Computed values

crystal & space group & case & functional & remark & result & measured \\
\hline
YCuOTe (11-20) surface & P3m1 & t_film = 8.0 Å & DFT (PBE) & - & E_surf -0.1 J m-2 & - \\
HfNbMo2Co4Si4 & Pm & - & DFT (PBE) & - & theoretical band gap E_g 0.0 eV & - \\
cubic Ag2O & Pn-3m & (111) surface, 8.3 Å film & HSE06 hybrid DFT & - & E_vac − E_VBM 5.8 eV & - \\
Cu2TlTe2 & I4/mmm & neutral antisite thallium on the tellurium sublattice (TlTe), 25-atom supercell & DFT (PBEsol) & - & mean outward relaxation of the nearest neighbours around the defect 0.029 angstrom; maximum change in position of a host atom 0.192 angstrom & - \\
ordered Sn0.5Si0.5O2 & C2221 & bismuth at the tin position (BiSn), 1 in every 4 substituted & PET-OMat-S (machine-learned potential) & - & substitution energy 2.3 eV & - \\
Cu3In2AlO6 & C2/m & neutral copper-site vacancy (VCu) (4-fold site), 36-atom supercell & DFT (PBEsol) & - & mean outward relaxation of the nearest neighbours around the defect 0.054 angstrom; maximum change in position of a host atom 0.107 angstrom & - \\
ScAgGe & P31m & neutral silver self-interstitial (Ag_{i}), 27-atom supercell & rev-vdW-DF2 & - & mean density of states in a window of roughly ±0.4 eV centred on E_F 0.373 states/eV per atom & - \\
ordered In0.5Ga0.5O & R3m & two-dimensional structure, 2-layer & HSE06@PBE & doubtful & E_vac − E_VBM 6.4 eV & - \\
BiAl3O6 & R3 & tin at the bismuth position (SnBi), 1 in every 4 substituted & PET-OMat-S (machine-learned potential) & - & substitution energy 0.0 eV & - \\
CuSnS2 & P4mm & two-dimensional structure, 3-layer & rev-vdW-DF2 & - & theoretical band gap E_g 0.0 eV & - \\
LuNbO4 (lutetium niobate) & Cmmm & - & MACE-MPA-0 (machine-learned potential) & - & atomic volume 13 Å^3/atom & - \\
In3AlO6 & R3 & Zn substituting for Al, 1 in 4 & SCAN & - & M_tot per cell 1 μB; maximum spin magnetic moment on a single atom 0.110 μB & - \\
SnGe2Si21 & Cmm2 & - & DFT (PBE) & - & energy of mixing ΔE_mix (reference states: GeSi7 and SnSi7, both in space group Cmm2) 2.403 meV per atom & - \\
wurtzite GaP & P63mc & (10-10) surface, 13.4 Å film & PBE+D3(BJ) & doubtful: it includes the strain energy of another functional's geometry & E_surf 0.9 J m-2 & GaP (F-43m): surface energy = 2 J/m² (single crystal, (111) face, indentation bend fracture) \\
ordered LiTa0.5Nb0.5O3 & R3 & - & HSE06@PBE & - & theoretical band gap E_g 5.5 eV & - \\
ordered Mg0.5Hg0.5S & P-4m2 & - & DFT-LDA & - & theoretical band gap E_g 0.9 eV & - \\